DFT results

| Compound | Symmetry | System | Method | Result |
|---|---|---|---|---|
| AlMo | Fd-3m, cubic | (110) slab, 8.7 Å slab | r2SCAN+D3(BJ)-ATM | computed band gap 0.0 eV |
| Nb9TeSe5 | Fmm2 | - | r2SCAN+D3(BJ) | energy of mixing from Nb3Te2 and Nb3Se2 in the I4/mmm structure 3.646 meV/atom |